Simulation summary

With rSCAN, we obtain for tetragonal SrLi₂O₂ (I4₁/amd, no. 141) a harmonic mean of the directional hole effective masses of 1.689 m_0.
Calculations on Zn2Cd2S2SeTe (C2) (1 + 1 superlattice) with PBEsol yield a harmonic mean of the directional hole effective masses of 0.237 m_0 and a median energy of optical transitions of 4.885 eV.